Calculated properties

Calculations on Sc3RuPt2 (space group P4/mmm) with r²SCAN yield a mean atoms-in-molecules (AIM) charge on Sc of 1.61 e, a mean atoms-in-molecules (AIM) charge on Ru of -1.53 e and a mean atoms-in-molecules (AIM) charge on Pt of -1.65 e.

Calculations on BPSe4 (space group P222) with r²SCAN+rVV10 yield an effective electron mass in the b direction of 0.83 m₀, a m_e* along a of 1.2 m₀ and a m_e* along c of 6.8 m₀.

With r²SCAN+rVV10, we obtain for Cs3VO3S (space group P21/m) a hole effective mass along b of 4.9 m₀ and a hole mass 2° off the a-axis of 11 m₀.

Calculations on MgCrSi2O6 (space group C2/c) with r²SCAN+U yield a calculated energy band gap of 2.0 eV.

Calculations on SrMgAu2 (space group R-3m) with r²SCAN yield an unscreened Drude plasma energy of 5.59 eV, a smallest principal Drude plasma energy ħω_p of 3.91 eV, a lowest plasmon energy ħω_pl of 7.50 eV, a plasmonic quality factor −ε_1/ε_2 at 633 nm of 0.96, a solar-weighted absorptance of an optically thick sample of 34 % and a luminous transmittance of a 10 nm thick film of 42 %.

Calculations on NaClF6 (space group C2/m) with r²SCAN yield an energy above hull (E_hull) of 51 meV per atom, a crystal binding energy relative to isolated atoms of 2.14 eV/atom and a ρ of 2.45 g/cm3.

With r²SCAN, we obtain for Sr8Fe3N8 (space group C2/m) a magnetic moment of 0.0 Bohr magnetons per atom.

Calculations on Mg6RhZn (space group I4/mmm) with r²SCAN yield a stiffness coefficient c11 of 112 GPa, a stiffness coefficient c12 of 18.0 GPa, a stiffness coefficient c13 of 47.3 GPa, a stiffness coefficient c33 of 59.7 GPa, a stiffness coefficient c44 of 61.2 GPa and a stiffness coefficient c66 of 22.5 GPa.